Simulation summary

A Si atom (bonded to 3 C and Cl) of intact adsorbed SiMe3Cl on bare Si0.5Ge0.5(100) in the p(2×2) buckled-dimer reconstruction (surface coverage 0.82 nm⁻²) was studied in HSE06 ΔSCF on r2SCAN+rVV10 geometries (remark: not checked against measurements; one random arrangement of the alloy; at best metastable, as a reacted form is lower), where its shift of the silicon 2p3/2 binding energy from that of silicon bonded to 3 C and one Cl in trimethylsilyl chloride vapour equals -0.14 eV.
Within r2SCAN ΔSCF on r2SCAN+rVV10 geometries, a Si atom (in H8NSi3; bonded to 2 H and N, and to O of the surface) of reacted trisilylamine (split into H8NSi3 (on Ga and O) and H (on Ga)) on clean β-Ga2O3(010) surface (surface coverage 0.73 nm⁻²) (remark: not checked against measurements; the surface is metastable, as it has a lower form; other products may be lower) is found to have a Si 2p3/2 binding energy shift relative to Si bonded to 3 H and N in gas-phase SiH3(NSi2H6) of 0.78 eV, an initial-state effect on the Si 2p3/2 BE shift relative to the Si atom bonded to 3 H and N in SiH3(NSi2H6) vapor of 1.96 eV and a ΔBE_final(Si 2p3/2) vs. gas-phase SiH3(NSi2H6), Si with 3 H and N neighbours of -1.18 eV.
Within PBEsol ΔSCF on r2SCAN+rVV10 geometries, a Si atom (bonded to 3 H and N) of intact adsorbed SiH3(NiPr2) on clean β-Si3N4(0001) surface (surface coverage 0.67 nm⁻²) (remark: not checked against measurements; the surface is metastable, as it has a lower form; at best metastable, as a reacted form is lower) is found to have a Si 2p3/2 binding energy shift relative to Si bonded to 3 H and N in gas-phase SiH3(NiPr2) of 1.09 eV.
A Si atom (in Cl3Si; bonded to 3 Cl, and to O of the surface) of reacted SiCl4 (split into Cl3Si (on Hf and O) and Cl (on Hf)) on fluorinated monoclinic HfO2(001), with 7.6 bridging F per nm² (coverage 0.95 per nm²) was studied in PBEsol ΔSCF on r2SCAN+rVV10 geometries (remark: not checked against measurements; one of several forms of this termination; the surface is metastable, as it has a lower form; other products may be lower), where its E_B(Si 2p3/2) − E_B(Si 2p3/2 of Si bonded to 4 Cl in gas-phase SiCl4) equals -1.08 eV.
A Si atom (bonded to 4 Cl, and to O of the surface) of intact adsorbed SiCl4 on bare (-111) surface of monoclinic ZrO2 (surface coverage 0.75 nm⁻²) was studied in HSE06 ΔSCF on r2SCAN+rVV10 geometries (remark: not checked against measurements; at best metastable, as a reacted form is lower), where its E_B(Si 2p3/2) − E_B(Si 2p3/2 of Si bonded to 4 Cl in gas-phase SiCl4) equals -2.00 eV.
Within r2SCAN ΔSCF on r2SCAN+rVV10 geometries, a Si atom (bonded to N and 3 C) of intact adsorbed SiMe3(NMe2) on bare amorphous Al2O3 (coverage 0.90 per nm²) (remark: not checked against measurements; one small patch, and a learned potential made the glass; at best metastable, as a reacted form is lower) is found to have a Si 2p3/2 core-level shift (CLS) referenced to Si with one N and 3 C neighbors in the free SiMe3(NMe2) molecule of 1.06 eV, an initial-state contribution to the Si 2p3/2 core-level shift relative to Si bonded to N and 3 C in gaseous SiMe3(NMe2) of 1.79 eV and a final-state relaxation contribution to the Si 2p3/2 core-level binding-energy shift vs. gaseous SiMe3(NMe2) (Si bonded to N and 3 C) of -0.73 eV.
A Si atom (bonded to 4 H) of intact adsorbed SiH4 on AlN(0001), with three F for every four top Al atoms (coverage 1.00 per nm²) was studied in HSE06 ΔSCF on r2SCAN+rVV10 geometries (remark: not checked against measurements; the slab has an unscreened polarization field; a bond of the surface opens), where its E_B(Si 2p3/2) − E_B(Si 2p3/2 of Si bonded to 4 H in gas-phase SiH4) equals 0.04 eV.
Within PBEsol ΔSCF on r2SCAN+rVV10 geometries, a Si atom (in CH4Si; bonded to H and C, and to 2 O of the surface) of the adsorbed product of the step O-H* + O-SiH2Me* → (O)2SiHMe* + H2 (earlier: SiH3Me binds at O-H and loses H as H2) on amorphous SiO2 surface with OH at an areal density of 4.1 nm⁻² (surface coverage 0.69 nm⁻²) (remark: not checked against measurements; one small patch, and a learned potential made the glass; the surface is metastable, as it has a lower form; the product may have lower forms) is found to have a core-level Si 2p3/2 binding-energy shift (relative to Si bonded to 3 H and C in gaseous SiH3Me) of 1.12 eV.
A Si atom (in SiH2; bonded to 2 H, and to 2 Si and 2 Ti of the surface) of reacted SiH3Cl (split into SiH3 (on Si and Ti) and Cl (on Ti)) on pristine C54 TiSi2(001) (surface coverage 0.64 nm⁻²) was studied in RPBE ΔSCF on r2SCAN+rVV10 geometries (remark: not checked against measurements; the thin slab distorts; the surface is metastable, as it has a lower form; other products may be lower), where its ΔBE(Si 2p3/2) vs. Si bonded to 3 H and Cl in SiH3Cl(g) (adsorbate-free surface work function added) equals -4.29 eV.